clean Ta(110) surface, surface Ta atom (bonded to 10 Ta, and to 2 Cl of the adsorbate; 0.1 Å above the adsorbate-free surface's top heavy atom) beside the adsorbed product of the step HfCl4 → HfCl3* + Cl*, adsorbed at a surface density of 0.81 × 10¹⁴ per cm² / r²SCAN+rVV10 (remark: the product may have lower forms) / min. Ta-Ta bond distance: 2.83 Å / length of the longest tantalum–tantalum bond: 3.36 Å / shortest Ta(surface)–Cl(adsorbate) bond length: 2.65 Å / longest surface–adsorbate Ta–Cl bond: 2.66 Å